ZrSiO4 in C2 by MACE-MPA-0 (machine-learned potential) -> ΔEf -3.09 eV atom⁻¹; vs experiment: ZrSiO4 (phase not stated): formation enthalpy -2034.7 kJ/mol (298 K)
Ni2AuSn in Fm-3m by DFT (PBEsol) -> ΔEf -0.14 eV atom⁻¹
Pb3ZrHfTiO9 in Pm by rSCAN (remark: doubtful: it includes the strain energy of another functional's geometry) -> ΔEf -2.74 eV atom⁻¹
MgCd4ZnO6 in Cm by revPBE -> ΔEf -1.25 eV atom⁻¹